{"compound": "As2Te2S", "space_group": "R3m, no. 160", "method": "PBE+D4", "E_f [eV per atom]": -0.05}
{"compound": "intermetallic CoPt", "space_group": "Pm-3m, no. 221", "method": "revTPSS", "remark": "doubtful", "average electron speed at the Fermi level [10⁵ m/s]": 2.987}
{"compound": "Hf3Si3N8", "space_group": "P-6, no. 174", "system": "on the lattice of Ge3Si3N8", "method": "PBEsol", "theoretical band gap [eV]": 1.27}
{"compound": "NiBrI", "space_group": "R3m, no. 160", "method": "PBE", "electron band mass [m₀]": 2.10}
{"compound": "potassium sodium chloride KNa2Cl3", "space_group": "Immm, no. 71", "system": "+2% uniaxial strain along [100]", "method": "PBEsol", "distance from potassium to the furthest atom in its first coordination sphere [Å]": 3.047, "avg. transverse strain εT [%]": -0.567}
{"compound": "magnesium cadmium mercury selenide MgCdHg3Se5", "space_group": "Imm2, no. 44", "method": "HSE06+D3(BJ)", "theoretical lowest direct bandgap [eV]": 0.827}
{"compound": "TiGeO4", "space_group": "Cmmm", "method": "PBE", "unit-cell parameter a [Å]": 6.478, "lattice parameter b [Å]": 6.505, "c-axis length [Å]": 2.920, "crystallographic density Dx [g cm⁻³]": 4.980, "nearest-neighbor distance averaged over all atoms [Å]": 1.930, "shortest Ti nearest-neighbour distance [Å]": 1.945}
{"compound": "LiAsF6", "space_group": "R-3", "system": "on the lattice of LiPF6", "method": "PBE", "remark": "doubtful", "directional harmonic mean hole mass ⟨1/mh*⟩⁻¹ [m₀]": 8.641}
{"compound": "SiGeC14", "space_group": "Imm2, no. 44", "system": "+1.5% biaxial strain in the (100) plane", "method": "PBE", "unit-cell parameter a [Å]": 5.356, "lattice parameter b [Å]": 5.539, "c-axis length [Å]": 7.884, "crystallographic density Dx [g cm⁻³]": 3.817, "nearest-neighbor distance averaged over all atoms [Å]": 1.613, "shortest Si nearest-neighbour distance [Å]": 1.766}
{"compound": "sodium chromium selenide NaCrSe2", "space_group": "R-3m, no. 166", "method": "PBE", "unit-cell parameter a [Å]": 3.778, "c-axis length [Å]": 20.48, "crystallographic density Dx [g cm⁻³]": 4.584, "nearest-neighbor distance averaged over all atoms [Å]": 2.676, "lab value": "a = 3.729, c = 20.48 Å (rhombohedral)"}
{"compound": "In3Ga2As2Sb3", "space_group": "Cm, no. 8", "method": "SevenNet-l3i5 (machine-learned potential)", "Debye temperature from elastic wave velocities [K]": 191.1}
{"compound": "V2CN", "space_group": "P4/mmm, no. 123", "system": "-1.6% biaxial strain in the (110) plane", "method": "PBE+D2", "mean density of states in a window of roughly ±0.2 eV centred on EF [states/eV per atom]": 0.634, "average electron speed at the Fermi level [10⁵ m/s]": 4.684, "strain-induced change in total energy [meV/atom]": 10.68, "average in-plane stress (tensile positive) [GPa]": -12.74}
{"compound": "Ga4Al4As7Sb", "space_group": "Pm, no. 6", "system": "-2% uniaxial strain along [001]", "method": "GFN1-xTB (tight binding)", "strain-induced change in total energy [meV/atom]": 2.220, "stress along the uniaxial loading direction (positive for tension) [GPa]": -1.567}
{"compound": "lutetium aluminum oxide LuAl3O6", "space_group": "R3, no. 146", "method": "PBE", "remark": "doubtful: it includes the strain energy of another functional's geometry", "E_f [eV per atom]": -3.04}
{"compound": "zinc metasilicate", "space_group": "C2/m, no. 12", "method": "vdW-DF", "theoretical band gap [eV]": 3.45}
{"compound": "Cu3Au-type Ni3Pt", "method": "PBEsol", "remark": "doubtful", "average electron speed at the Fermi level [10⁵ m/s]": 2.354}